Simulation summary

According to DFT-PBEsol, CaLa2RhO6 (space group R-3) has a compression modulus of 122 GPa.
At the MACE-MPA-0 (machine-learned potential) level, Pb3GeSn2 (space group P3m1) shows a compression modulus of 30 GPa.
At the DFT-PBEsol level, Sc2InSbO6 (space group R3) shows a compression modulus of 141 GPa.
According to DFT-r2SCAN, Au4Cu3Li (space group I4/mmm) has a compression modulus of 131 GPa.
At the DFT-PBEsol level, Cu2HgIn2Se5 (space group Cm) shows a compression modulus of 60 GPa.
According to DFT-PBEsol, VIr3 (space group Pm-3m) (external pressure of 2 GPa) has a compression modulus of 367 GPa.
According to PET-OMat-S (machine-learned potential), Co2Rh5Pt (space group I4/mmm) has a compression modulus of 200 GPa.
At the rev-vdW-DF2 level, Pd3Si (space group Pm-3m) shows a compression modulus of 190 GPa.